Simulation summary

Crystal; System; Functional; Remark; ¹¹⁹Sn isotropic hyperfine parameter [MHz]; Anisotropic ¹¹⁹Sn hyperfine coupling constant b (A∥ = a + 2b) [MHz]
tetragonal rutile tin dioxide; Al_Sn–V_O, charge +2, spin 1/2, about Cs symmetry, nucleus: Sn with 6 O at 2.02 to 2.24 Å, 2.24 Å from the atom with the most spin; HSE; the isotropic part lacks core polarization; 98.5; 5.91